RPBE predicts that W_Al at the Σ5 (310)[001] STGB of CsCl-type RhAl (solute concentration at the boundary of 1 atom/0.84 nm²) (remark: not checked against measurements) has a segregation energy from a substitutional site in bulk RhAl (negative if bound) (most stable site) of -1.23 eV.